1. Be₂Zn₂TeSe₃ (space group No. 6): r2SCAN mean nearest-neighbour (NN) distance of tellurium for a coordination number of 4 2.493 angstrom, mean nearest-neighbour (NN) distance of selenium for a coordination number of 4 2.373 angstrom